DFT results

C12H18Cd2Cl4N6Se2 (P-1, triclinic) by r²SCAN+D3(BJ) (remark: doubtful) => hole mass (harmonic mean over directions) 2.972 m_e
CO2 phase I, +1.5% uniaxial strain along [110] by LDA (remark: doubtful) => hole mass (harmonic mean over directions) 5.115 m_e